Formula & Case & Method & Remark & Result \\
\hline
gaseous AlMe(iPr) & name: isopropyl(methyl)aluminium & ωB97M-V//ωB97X-D3(BJ) & not checked against measurements & ionization energy without geometry relaxation 6.68 eV; vertical electron affinity EA_v 0.70 eV; adiabatic electron affinity E$_{ea}$ 1.02 eV; anion vertical electron detachment energy (VEDE) 1.22 eV \\
Si(100)-(2×1), with one H on each dimer atom & gain peak (mostly the N-C stretch of CH2 bonded to C and N) in the infrared difference spectrum (after less before, reacting groups only, field normal to the surface, 20 cm-1 line width) of the step Si-H* + Hf(NEtMe)4 → Si-NEtMe* + HfH(NEtMe)3, 1.2 nm² cell & r2SCAN+rVV10 & not checked against measurements; this method's intensities are noisy on Si and Ge, and weak ones by twofold or more; the product may have lower forms & IR band strength gained per cell, quoted for a single line with the same peak height 2.6 km/mol \\
gaseous BMe2(AsH3) & name: (arsine)dimethylboron & ωB97X-D3(BJ) & the neutral has a lower form & B(center)–C(ligand) distance 1.586 Å; internuclear separation R(B–As) 1.978 Å; ∠As–B–C 117 deg; bond angle ∠(C–B–C) 124 deg \\
splitting of adsorbed cyclo[CH(SiCl$_3$)CHCHCHCH] into adsorbed Cp and adsorbed SiCl$_3$ on the Si-terminated (110) facet of Mo$_3$Si & - & optB88-vdW//rev-vdW-DF2 & the same calculation in rev-vdW-DF2 missed its lab check & activation energy from the adsorbed reactant 0.50 eV; E$_a$,app (from the gas-phase reactant) -0.39 eV \\